1. defect chalcopyrite HgGa2Se4 [I-4]: r2SCAN+SOC intrinsic conductivity per unit relaxation time (σ/τ) at T = 900 K 0.0014 ×10¹⁸ per Ω m s
2. FrAs4O6Cl [P6/mmm]: r2SCAN+rVV10 (remark: without LO-TO splitting) highest optical phonon frequency at Γ 809 cm^-1
3. low-cristobalite aluminum orthophosphate [C2221]: r2SCAN peak electromechanical coupling k² of the shear thickness mode 3.7 %, maximum effective transverse piezoelectric stress constant of a clamped thin film 0.27 C/m², maximum thin-film energy harvesting figure of merit 2.2 GPa
4. RhTeCl [C2/m], electrons: r2SCAN+SOC (remark: The undoped crystal's own electrons and holes change the coefficient by 10 μV/K or more up to 10¹⁹ per cm³ at 900 K, and the second set's often at heavier doping and lower temperature too. Those values hang on the gap, and on giving electrons and holes the same relaxation time. r2SCAN usually makes a gap too narrow. HSE06 gives these bands a gap of 1.63 eV) thermopower S with 1e+18 carriers/cm³ at room temperature -586 uV/K, thermopower S with 1e+19 carriers/cm³ at room temperature -389 uV/K, thermopower S with 1e+20 carriers/cm³ at room temperature -205 uV/K, thermopower S with 1e+21 carriers/cm³ at room temperature -83 uV/K